DFT results

Compound  Space group  System  Method  Remark  Result
orthorhombic CuSi  Immm, orthorhombic  -  AM05  -  lowest optical-branch frequency at the BZ center (negative for an imaginary mode) 99.71 cm^-1
orthorhombic Ag₂CdSiS₄  Pmn2₁, orthorhombic  -  PBEsol  -  lowest optical-branch frequency at the BZ center (negative for an imaginary mode) 33.17 cm^-1
tetragonal Sn₃Ge₂C  I4̄m2, tetragonal  +2% [001] uniaxial strain, lateral dimensions fixed  r2SCAN  -  lowest optical-branch frequency at the BZ center (negative for an imaginary mode) 53.58 cm^-1
rhombohedral PdPt₂As₂  R3̄m, rhombohedral  -  PBEsol  -  lowest optical-branch frequency at the BZ center (negative for an imaginary mode) 50.11 cm^-1
Ge13C  I-4m2  +2% biaxial strain in the (001) plane, other dimensions held  PET-OMAD-S (machine-learned potential)  -  lowest optical-branch frequency at the BZ center (negative for an imaginary mode) 46.71 cm^-1
triclinic MgGa₂Se₃Te  P1, triclinic  uniaxial [010] strain of +1.5%  PBEsol  -  lowest optical-branch frequency at the BZ center (negative for an imaginary mode) 65.11 cm^-1; mean electronic dielectric constant ε∞ 7.450; n∞ (orientational average) 2.729
tetragonal FeNi₃Al₄  P4/mmm, tetragonal  -  SOGGA  -  lowest optical-branch frequency at the BZ center (negative for an imaginary mode) 127.2 cm^-1
orthorhombic InAl₂As₃  Imm2, orthorhombic  4 GPa  PBEsol  -  lowest optical-branch frequency at the BZ center (negative for an imaginary mode) 59.36 cm^-1; Tr(κL)/3 at 300 K 17.75 W/m·K; mean phonon thermal conductivity κph at 300 K, excluding phonon-isotope scattering 17.77 W/m·K
tetragonal YRu₂Zn₂C  P4/mmm, tetragonal  -  SevenNet-0 (machine-learned potential)  -  lowest optical-branch frequency at the BZ center (negative for an imaginary mode) 89.44 cm^-1
LaTeBr  P4/nmm  on the lattice of LaTeCl  r2SCAN  -  lowest optical-branch frequency at the BZ center (negative for an imaginary mode) 65.45 cm^-1
tetragonal ScTi₂InC  P4/mmm, tetragonal  -  HSE06  -  lowest optical-branch frequency at the BZ center (negative for an imaginary mode) 143.3 cm^-1
rhombohedral Ga₂B₂P₃Sb  R3m, rhombohedral  -  r2SCAN  -  lowest optical-branch frequency at the BZ center (negative for an imaginary mode) 72.30 cm^-1; Tr(κL)/3 at 300 K 32.28 W/m·K; κL perpendicular to c at 300 K 37.30 W/m·K; mean phonon thermal conductivity κph at 300 K, excluding phonon-isotope scattering 33.79 W/m·K
hexagonal ZnRuAs  P6̄2m, hexagonal  -  PBEsol  -  lowest optical-branch frequency at the BZ center (negative for an imaginary mode) 71.05 cm^-1
trigonal ordered In₀.₅Ga₀.₅N  P3m1, trigonal  -  PET-OMAD-S (machine-learned potential)  -  lowest optical-branch frequency at the BZ center (negative for an imaginary mode) 101.0 cm^-1
tetragonal CrNi₂Pd  P4/mmm, tetragonal  -  PBEsol  -  lowest optical-branch frequency at the BZ center (negative for an imaginary mode) 165.7 cm^-1
cubic ordered CaSi₀.₅Ge₀.₅O₃  Fm3̄m, cubic  -  PBEsol  -  lowest optical-branch frequency at the BZ center (negative for an imaginary mode) -191.6 cm^-1; mean electronic dielectric constant ε∞ 4.061; n∞ (orientational average) 2.015; signed birefringence (nε − nω) 0.000
Ag2HgCl2Br2  C2  -  GFN1-xTB (tight binding)  doubtful: it relaxed to a cell whose proportions differ from the given one's by over 8%  lowest optical-branch frequency at the BZ center (negative for an imaginary mode) 35.90 cm^-1
cubic FrCsAgScCl₆  F4̄3m, cubic  -  PET-MAD-S 1.6 (machine-learned potential)  -  lowest optical-branch frequency at the BZ center (negative for an imaginary mode) 47.59 cm^-1
Pb2ZnI6  P-31m  -  rVV10  -  lowest optical-branch frequency at the BZ center (negative for an imaginary mode) 11.57 cm^-1
tetragonal Pb₅C₄Ge  I4̄, tetragonal  -  PBEsol  -  lowest optical-branch frequency at the BZ center (negative for an imaginary mode) 59.12 cm^-1
orthorhombic Ni₂AuGa  Cmmm, orthorhombic  -  PET-OMat-S (machine-learned potential)  -  lowest optical-branch frequency at the BZ center (negative for an imaginary mode) 39.36 cm^-1
tetragonal Mg₂ScSn  P4/mmm, tetragonal  +1.2% (001) biaxial strain  WC  -  lowest optical-branch frequency at the BZ center (negative for an imaginary mode) 147.1 cm^-1
orthorhombic FrCs₃Br₄  Cmmm, orthorhombic  -2.25% equibiaxial strain in (010), other strain components zero  r2SCAN+D3(BJ)-ATM  -  lowest optical-branch frequency at the BZ center (negative for an imaginary mode) 18.92 cm^-1; mean electronic dielectric constant ε∞ 2.561; n∞ (orientational average) 1.600
tetragonal BeCu₂GeTe₄  I4̄2m, tetragonal  -  PET-OMAD-S (machine-learned potential)  -  lowest optical-branch frequency at the BZ center (negative for an imaginary mode) 63.12 cm^-1
orthorhombic ordered Ba₀.₅Sr₀.₅O₂  Cmmm, orthorhombic  -0.5% (100) biaxial strain  PBEsol  -  lowest optical-branch frequency at the BZ center (negative for an imaginary mode) -136.4 cm^-1; mean electronic dielectric constant ε∞ 3.543; n∞ (orientational average) 1.882
orthorhombic ordered Ba₀.₂₅Sr₀.₇₅Sn₀.₂₅Ge₀.₇₅  Pmm2, orthorhombic  -  PBEsol  -  lowest optical-branch frequency at the BZ center (negative for an imaginary mode) 39.46 cm^-1
monoclinic PbCd₂ZnSe₄  Pm, monoclinic  -  PET-MAD-S 1.6 (machine-learned potential)  -  lowest optical-branch frequency at the BZ center (negative for an imaginary mode) 25.81 cm^-1
InGa3P2As2  R3m  -  PBEsol  -  lowest optical-branch frequency at the BZ center (negative for an imaginary mode) 40.45 cm^-1
ZnLaScCd  I-4m2  on the lattice of MgLaScCd  HSE06  -  lowest optical-branch frequency at the BZ center (negative for an imaginary mode) 79.05 cm^-1
cubic PdTl₂F₆  Fm3̄m, cubic  -2.25% [110] uniaxial strain, lateral dimensions fixed  PBEsol  -  lowest optical-branch frequency at the BZ center (negative for an imaginary mode) 41.28 cm^-1; mean electronic dielectric constant ε∞ 3.200; n∞ (orientational average) 1.789
tetragonal Ga₆P₅As  P4̄m2, tetragonal  -  r2SCAN  -  lowest optical-branch frequency at the BZ center (negative for an imaginary mode) 66.67 cm^-1; Tr(κL)/3 at 300 K 48.39 W/m·K; κL perpendicular to c at 300 K 53.92 W/m·K; phonon thermal conductivity along the c-axis at 300 K 37.32 W/m·K; mean phonon thermal conductivity κph at 300 K, excluding phonon-isotope scattering 50.58 W/m·K
rhombohedral ordered Hg₀.₇₅Mg₀.₂₅Se₀.₅Te₀.₅  R3m, rhombohedral  -  r2SCAN  -  lowest optical-branch frequency at the BZ center (negative for an imaginary mode) 16.37 cm^-1